First-principles data

rev-vdW-DF2 run on hydroxylated α-cristobalite SiO2(101) (single silanols, 4.9 OH/nm²), band of the symmetric Mo-Cl stretch of Cl bonded to Mo (one mode per cell) at the reacting site after the step O-MoCl4* + N2H4 → O-MoCl3(NHNH2)* + HCl (earlier: MoCl5 binds at O-H and loses Cl as HCl), simulation cell of 1.6 nm² (remark: not checked against measurements; the product may have lower forms; less sure, as it couples to atoms that were held) finished: infrared intensity (per cell, field normal to the surface) = 0.1 km/mol